## TiPt$_3$S$_3$Te$_4$Se (space group Cm, #8)
LDA results
density of states N(E) averaged over approximately E$_F$ ± 0.4 eV: 0.295 states/eV per atom

## Zn$_2$CrS$_4$ (space group Aem2, #39)
rev-vdW-DF2 results
density of states N(E) averaged over approximately E$_F$ ± 0.4 eV: 0.308 states/eV per atom
spin polarization P close to the Fermi level: 95.27 %
largest local magnetic moment (spin contribution): 2.015 μ_B
E − E(I$\bar{4}$2m ordering): 94.36 meV atom⁻¹

## VMo2NbO8 (space group P2/m), +1% biaxial strain in the (100) plane
r2SCAN results
density of states N(E) averaged over approximately E$_F$ ± 0.4 eV: 0.598 states/eV per atom
energy difference ΔE with respect to the unstrained lattice: 1.765 meV atom⁻¹
mean in-plane normal stress in the tension-positive convention: 2.776 GPa

## Nb$_2$MnPd$_9$ (space group P4/mmm, #123)
r²SCAN+rVV10 results
density of states N(E) averaged over approximately E$_F$ ± 0.4 eV: 0.533 states/eV per atom
spin polarization P close to the Fermi level: 12.18 %
largest local magnetic moment (spin contribution): 4.408 μ_B

## Hf$_4$NbWSe$_6$Te$_6$ (space group P1, #1)
rVV10 results
density of states N(E) averaged over approximately E$_F$ ± 0.4 eV: 0.409 states/eV per atom

## Ru$_4$NiPt$_3$Al$_8$ (space group I4/mmm, #139)
r²SCAN-L results
density of states N(E) averaged over approximately E$_F$ ± 0.4 eV: 0.215 states/eV per atom

## RuPtAl$_2$ (space group Fmm2, #42)
r²SCAN+rVV10 results
density of states N(E) averaged over approximately E$_F$ ± 0.4 eV: 0.223 states/eV per atom

## FeRhO$_4$ (space group I4$_1$md, #109)
r2SCAN results
density of states N(E) averaged over approximately E$_F$ ± 0.4 eV: 0.375 states/eV per atom
spin polarization P close to the Fermi level: -6.79 %
largest local magnetic moment (spin contribution): 1.608 μ_B

## triclinic C12H12Cl4AgN2 (space group No. 2)
r²SCAN+D3(BJ) results
remark: doubtful: a missing or small moment may come from starting with too little spin, or none
density of states N(E) averaged over approximately E$_F$ ± 0.4 eV: 0.082 states/eV per atom

## NiPdIn$_2$ (space group Pmm2, #25)
r²SCAN+rVV10 results
density of states N(E) averaged over approximately E$_F$ ± 0.4 eV: 0.387 states/eV per atom

## RuIr$_3$Ni$_4$Ge$_4$ (space group P3m1, #156)
PBEsol results
density of states N(E) averaged over approximately E$_F$ ± 0.4 eV: 0.665 states/eV per atom

## Al$_9$Y$_3$N$_2$ (space group P$\bar{3}$m1, #164)
r2SCAN results
density of states N(E) averaged over approximately E$_F$ ± 0.4 eV: 0.422 states/eV per atom

## Sr$_3$RuFe$_2$O$_9$ (space group P4/mmm, #123)
rMS-RPBEl results
density of states N(E) averaged over approximately E$_F$ ± 0.4 eV: 0.288 states/eV per atom
spin polarization P close to the Fermi level: 0.46 %
largest local magnetic moment (spin contribution): 3.240 μ_B

## ZrTi$_3$Se$_{12}$ (space group Cm, #8)
GFN1-xTB (tight binding) results
remark: doubtful
density of states N(E) averaged over approximately E$_F$ ± 0.4 eV: 0.632 states/eV per atom

## GeSi$_4$C$_2$ (space group R3m, #160), under biaxial strain of +1% in the (0001) plane
HSE06 results
density of states N(E) averaged over approximately E$_F$ ± 0.4 eV: 0.115 states/eV per atom
energy difference ΔE with respect to the unstrained lattice: 1.815 meV atom⁻¹
mean in-plane normal stress in the tension-positive convention: 1.998 GPa

## MgTi$_2$O$_4$ (space group Cmcm, #63), under biaxial strain of +1.5% in the (001) plane
LDA results
density of states N(E) averaged over approximately E$_F$ ± 0.4 eV: 0.442 states/eV per atom

## In$_6$NSb$_2$PAs$_2$ (space group Cm, #8)
r²SCAN+SOC results
density of states N(E) averaged over approximately E$_F$ ± 0.4 eV: 0.115 states/eV per atom

## NbMo$_2$Si$_3$C$_6$ (space group P3m1, #156)
SCAN results
density of states N(E) averaged over approximately E$_F$ ± 0.4 eV: 0.392 states/eV per atom

## Ru$_6$In$_5$Sn (space group Cmmm, #65)
v2-sregTM results
density of states N(E) averaged over approximately E$_F$ ± 0.4 eV: 0.972 states/eV per atom

## Pb$_2$Si$_{11}$C (space group Imm2, #44)
LDA results
density of states N(E) averaged over approximately E$_F$ ± 0.4 eV: 0.193 states/eV per atom

## C2Cl4N3Bi (space group Cmcm)
LDA results
density of states N(E) averaged over approximately E$_F$ ± 0.4 eV: 0.465 states/eV per atom

## Cu$_2$SnTe$_3$ (space group Cm, #8), Imm2 site ordering
PBEsol results
density of states N(E) averaged over approximately E$_F$ ± 0.4 eV: 0.233 states/eV per atom

## VWB$_4$ (space group Pmma, #51)
HSE06 results
density of states N(E) averaged over approximately E$_F$ ± 0.4 eV: 0.318 states/eV per atom
G$_{Hill}$: 197.3 GPa
Young's modulus (Voigt–Reuss–Hill average): 494.1 GPa
Voigt-Reuss-Hill Poisson ratio ν$_{VRH}$: 0.252
v$_L$ (polycrystal): 7.957 km/s
S-wave velocity of the polycrystalline material: 4.580 km/s

## Nb3VSe8 (space group P-6m2)
r²SCAN+D3(BJ) results
density of states N(E) averaged over approximately E$_F$ ± 0.4 eV: 0.360 states/eV per atom
spin polarization P close to the Fermi level: -26.34 %
G$_{Hill}$: 26.81 GPa
Young's modulus (Voigt–Reuss–Hill average): 66.83 GPa
second-order elastic constant C$_{11}$: 146.7 GPa
second-order elastic constant C$_{12}$: 47.10 GPa